Simulation summary

Within LDA on r2SCAN+rVV10 geometries, a free-standing (010) film of 3 cation layers cut from θ (C2/m) Al2O3 (indexed on a 11.8 × 2.9 × 5.6 Å cell, bare) (remark: not checked against measurements) is found to have an energy of the crystal that it was cut from relative to the bulk α (corundum, R-3c) phase of 127.8 meV per cation.